Computed values

Q: What does SOGGA give for Sc4PdNi3 [R-3m] ((0001) in-plane biaxial strain of -3%, no out-of-plane cell relaxation)?
A: The density of states within about 0.2 eV of the Fermi energy is 0.646 states/eV per atom, the E(ε) − E(0) is 27.30 meV per atom and the average of the two in-plane principal stresses (tension taken as positive) is -9.731 GPa.

Q: What does DFT-PBEsol give for Ir8Li3ZnGe4 [I4/mmm]?
A: The density of states within about 0.4 eV of the Fermi energy is 0.238 states/eV per atom, the modulus of rigidity (Hill average) is 90.77 GPa, the isotropic Young's modulus in the Voigt–Reuss–Hill (VRH) scheme is 237.4 GPa, the elastic stiffness c11 is 359.1 GPa, the elastic stiffness c12 is 158.2 GPa and the elastic stiffness c13 is 121.9 GPa.

Task: estimate the MS-PBEl result for CaPdAgSn2 [C2] (remark: doubtful: it includes the strain energy of another functional's geometry).
Answer: total-energy difference E − E(ordered I-4m2) -28.88 meV per atom

Task: estimate the LAK result for Ta2Nb2VC5 [R3m] ((0001) in-plane biaxial strain of +1.5%, no out-of-plane cell relaxation).
Answer: calculated band-gap energy 0.00 eV

Q: What does DFT-HSE06 give for Mn3Al3SiGe2 [Aem2]?
A: The V/N is 12.3 Å3/atom.

Q: What does DFT-PBEsol give for DyCuNiGe2 [I-4m2] (uniaxial [100] strain of -4.5%)?
A: The V/N is 15.7 Å3/atom.

Task: estimate the LAK result for YBiIn2O6 [P-6m2] (remark: doubtful: it includes the strain energy of another functional's geometry).
Answer: formation energy from the elements -2.29 eV per atom

Q: What does vdW-DF-cx give for PtNi2Si4 [R-3m]?
A: The density of states within about 0.2 eV of the Fermi energy is 0.272 states/eV per atom.

Task: estimate the HLE16 result for β-trilithium nitride ([11-20]–[1-100] shear strain: +3%).
Answer: hole conductivity effective mass (directional harmonic mean) 1.219 m0

Q: What does DFT-PBEsol give for In2HfBr2I4 [C2/m]?
A: The formation energy from the elements is -0.99 eV per atom.

Q: What does B1WC give for AgGaSeSO8 [C2/m] (C2/m configuration, 100% heteroatomic pairs) (remark: doubtful: it includes the strain energy of another functional's geometry)?
A: The total-energy difference E − E(ordered Cm) is -2.384 meV per atom.

Q: What does DFT-PBEsol give for Mg6SnAl [P4/mmm]?
A: The density of states within about 0.2 eV of the Fermi energy is 0.423 states/eV per atom, the modulus of rigidity (Hill average) is 23.06 GPa, the isotropic Young's modulus in the Voigt–Reuss–Hill (VRH) scheme is 59.36 GPa, the elastic stiffness c11 is 78.12 GPa, the elastic stiffness c12 is 27.28 GPa and the elastic stiffness c13 is 31.44 GPa.

Q: What does DFT-r2SCAN give for post-perovskite diiron trioxide [Cmcm] ((010) in-plane biaxial strain of -1.2%)?
A: The magnetization M is 1.97 Bohr magnetons per atom.
Experimentally, unstrained Fe2O3 (γ, Fd-3m) has a saturation moment per atom of 0.46 μB (extrapolated to 0 K).

Task: estimate the vdW-DF result for Y5ScSb6 [C2/m] ((001) in-plane biaxial strain of +1.5%).
Answer: density of states within about 0.4 eV of the Fermi energy 0.161 states/eV per atom

Q: What does SCAN give for PbZnTe2 [R-3m]?
A: The density of states within about 0.2 eV of the Fermi energy is 0.156 states/eV per atom and the Fermi-surface average of vF is 5.734 10⁵ m/s.

Task: estimate the HSE06+D3 result for In2O2ClBr [Pmm2].
Answer: ρ_calc 5.005 g/cm^3, ⟨dNN⟩ 2.285 Å, lattice parameter a 3.581 Å, cell length b 4.066 Å, cell parameter along the c axis 8.590 Å and In-site bond distance averaged over the first neighbor shell 2.254 Å